DFT results

[r²SCAN+rVV10] GaGeSe (No. 166): valence-band separation Ev1 − Ev2 = 0.03 eV
[r²SCAN+rVV10] Cs₃Ho₂ScTe₆ (No. 12): valence-band separation Ev1 − Ev2 = 0.00 eV
[DFT-r2SCAN] GaInO₅Sn (No. 10): valence-band separation Ev1 − Ev2 = 0.00 eV
[r²SCAN+rVV10] KCuSeBr6 (C2): valence-band separation Ev1 − Ev2 = 0.00 eV
[r²SCAN+rVV10] elpasolite Br₆Cs₂ErNa: valence-band separation Ev1 − Ev2 = 0.00 eV
[r²SCAN+rVV10] InNa₃Sb₂ (No. 14): valence-band separation Ev1 − Ev2 = 0.00 eV
[r²SCAN+rVV10] Br₄H₂Se₂ (No. 1): valence-band separation Ev1 − Ev2 = 0.19 eV
[r²SCAN+rVV10] Cl₂O₆S₂Zn (No. 147): valence-band separation Ev1 − Ev2 = 0.00 eV